DFT results

hydroxylated monoclinic HfO2(-111), with 2.3 terminal OH and 2.3 bridging OH per nm², surface O atom (bonded to 3 Hf, and to V of the adsorbate; 1.3 Å below the adsorbate-free surface's top heavy atom) beside the adsorbed product of the step O-H* + VOCl3 → O-VOCl2* + HCl, coverage 0.76 per nm²
functional: HSE06 ΔSCF on r2SCAN+rVV10 geometries
remark: its lab check passed, but had no case like this; the product may have lower forms
binding energy Eb of the oxygen 1s level with respect to the vacuum level of the surface without adsorbates (calibrated to one measured line): 535.41 eV
O 1s binding energy shift relative to the substrate peak: 0.22 eV